Calculated properties

compound & symmetry & theory & result \\
\hline
YIrGa5 & P4/mmm, tetragonal & DFT (r2SCAN) & electrons per atom (filled shells, Y 4d) 2.4; band centre from the Fermi level (filled shells, Y 4d) -3.04 eV; electrons per atom (filled shells, Ir 5d) 8.1; band centre from the Fermi level (filled shells, Ir 5d) -3.47 eV; electrons per atom (filled shells, Ga 4s) 1.1; band centre from the Fermi level (filled shells, Ga 4s) -6.75 eV \\
In3PTe3 & Pmn21, orthorhombic & hybrid DFT (HSE06) & computed band gap 0.58 eV \\
Nb4SnSiC2 & P-6m2 & DFT (r2SCAN) & electrons per atom (filled shells, Nb 4d) 4.2; band centre from the Fermi level (filled shells, Nb 4d) -3.32 eV; electrons per atom (filled shells, Sn 5s) 1.4; band centre from the Fermi level (filled shells, Sn 5s) -8.04 eV; electrons per atom (filled shells, Sn 5p) 2.7; band centre from the Fermi level (filled shells, Sn 5p) -3.75 eV \\
Cu2Au6Sn & C2/m, monoclinic & DFT (r2SCAN) & bulk modulus 109 GPa \\